bare Cu(111) slab, RuO4 adsorbed on a full inhibitor layer of 1,3-dimethylimidazol-2-ylidene (bound by IMe → C5H7N2* + ½ H2; 3.4 per nm²), surface cell area 1.48 nm²; r²SCAN+rVV10 (remark: the inhibitors move aside, over an unknown barrier); shortest distance from the molecule's O to the surface's Cu 1.95 Å; height of the precursor's Ru above the undisturbed layer's top heavy atom -1.9 Å; net Bader charge of the adsorbed molecule -2.22 e